Calculations on ordered Mg0.5Zn0.5Al2O4 (F-43m) with DFT (LDA) yield an effective mass of electrons of 0.38 m_e.
Calculations on ordered Sn0.5Si0.25Ge0.25O2 (P1) with DFT (LDA) yield an effective mass of electrons of 0.39 m_e.
Calculations on In3AlGa2N6 (P31m) with DFT-PBE yield an effective mass of electrons of 0.08 m_e.
With DFT-PBE, we obtain for In4GaAlP6 (Pm) an effective mass of electrons of 0.08 m_e.
With DFT (LDA), we obtain for NaLiSe (F-43m) an effective mass of electrons of 0.25 m_e.
Calculations on a sheet of HfNCl (Pmmn) (2 layers) with GLLB-SC yield an effective mass of electrons of 0.47 m_e.
With optB88-vdW, we obtain for Hf2Ti2N4Br3Cl (Pm) (remark: doubtful) an effective mass of electrons of 0.52 m_e.
With DFT-PBE, we obtain for Al4As2PSb (Pm) (remark: doubtful) an effective mass of electrons of 0.21 m_e.
Calculations on MgPbTi2O6 (I4mm) with DFT (LDA) (remark: doubtful) yield an effective mass of electrons of 0.83 m_e.
With non-SCC DFTB+LJ (tight binding), we obtain for a 2D form of boron nitride (BN) (P-6m2) (4 ML) an effective mass of electrons of 0.54 m_e.
Calculations on ordered MgSi0.75Ge0.25N2 (P1) with DFT-PBEsol yield an effective mass of electrons of 0.34 m_e.
Calculations on YAlGaN3 (Cc) with DFT-PBEsol yield an effective mass of electrons of 0.63 m_e.
Calculations on 2H-molybdenum(IV) telluride (P63/mmc) with GLLB-SC yield an effective mass of electrons of 0.53 m_e.
Calculations on ordered GeS0.5Se0.5 (Pm) with rev-vdW-DF2 yield an effective mass of electrons of 0.26 m_e.
With DFT (r2SCAN), we obtain for HfGeSi2O8 (C222) an effective mass of electrons of 0.60 m_e.
Calculations on Bi2Sb2Se3Te3 (Cm) with vdW-DF-C09 (remark: doubtful: the gap is so narrow that the bands may be inverted) yield an effective mass of electrons of 0.13 m_e.
With DFT (r2SCAN), we obtain for CdSnSi2O7 (C2) an effective mass of electrons of 0.37 m_e.
With PBEsol+D3(BJ), we obtain for a 2D form of ordered In0.5Ga0.5Se (P-3m1) (2 ML) an effective mass of electrons of 0.15 m_e.
Calculations on BiSbI6 (R-3) with r2SCAN+D3(BJ) yield an effective mass of electrons of 0.70 m_e.
Calculations on CsRbScInF6 (F-43m) with DFT (r2SCAN) yield an effective mass of electrons of 1.00 m_e.
With PBE+D3(BJ), we obtain for a sheet of CaFCl (P3m1) (1 layer) an effective mass of electrons of 0.88 m_e.
Calculations on LaScNb2O8 (I-4) with DFT-PBEsol (remark: doubtful) yield an effective mass of electrons of 4.34 m_e.
With SCAN, we obtain for a sheet of AuBr (P42/ncm) (2 layers) an effective mass of electrons of 0.82 m_e.
With PBE+D3(BJ), we obtain for magnesium metagermanate (MgGeO3) (Cm) (remark: doubtful: the gap is so narrow that the bands may be inverted) an effective mass of electrons of 0.23 m_e.
Calculations on SnGe4Se2Te3 (Cm) with DFT-PBEsol (remark: doubtful: the gap is so narrow that the bands may be inverted) yield an effective mass of electrons of 0.10 m_e.
Calculations on ordered Cd0.5Zn0.5Cl2 (C2/m) with DFT (LDA) yield an effective mass of electrons of 0.34 m_e.
With DFT (LDA), we obtain for ordered Li2Si1.5Ge0.5O5 (P1) an effective mass of electrons of 0.61 m_e.
With revPBE+D3(BJ), we obtain for zinc gallium sulfide (ZnGa2S4) (R-3m) an effective mass of electrons of 0.20 m_e.
Calculations on ordered In0.75Al0.25P0.75Sb0.125As0.125 (Cm) with DFT-PBEsol yield an effective mass of electrons of 0.07 m_e.
With DFT-PBEsol, we obtain for cubic perovskite caesium cadmium bromide an effective mass of electrons of 0.14 m_e.
Calculations on AlInGa4As6 (Cm) with DFT (LDA) yield an effective mass of electrons of 0.03 m_e.
Calculations on Ga3Al2PAs4 (Cm) with PBEsol+D3(BJ) yield an effective mass of electrons of 0.07 m_e.